Computed values

Au2Sn2Sb (space group Cmc21)
functional: PET-OMAD-S (machine-learned potential)
incompressibility: 60 GPa

SrCuP (space group P-6m2)
functional: PET-OMat-S (machine-learned potential)
incompressibility: 63 GPa